Computed values

1. Ag1 Fr1 O2 (Cmcm): PBEsol+U ε(0) 7.4
2. Ag1 Hf1 Ir1 Sn1 (I-4m2): PET-OMAD-S (machine-learned potential) (remark: doubtful: it relaxed to a cell whose proportions differ from the given one's by over 8%) C44 66.26 GPa, VRH Poisson's ratio 0.430, polycrystalline longitudinal sound velocity 3.731 km s⁻¹, polycrystalline shear wave velocity 1.303 km s⁻¹, Debye temperature from elastic constants 169.5 K
3. Ag4 In3 Sb4 Sn1 (Pm): optB88-vdW (remark: doubtful: it includes the strain energy of another functional's geometry) mixing energy relative to AgInSb and AgSnSb in the Ima2 structure -0.767 meV per atom
4. F1 Ni1 O2 (C222_1): HSE06 volume 9.7 Å3/atom
5. Cd1 Fr2 Te2 (Ibam), same cell size and shape as Fr2ZnTe2: r2SCAN ε(0) 7.8
6. F6 Pb1 Zn1 (R-3): HLE17 calculated lowest direct band-gap energy E_dir 2.295 eV
7. SiC (P42/mnm): LDA structural energy difference relative to the P63mc form 93.69 meV per atom
8. LaSeO3Cl (P21/m): mTASK calculated band-gap energy 6.21 eV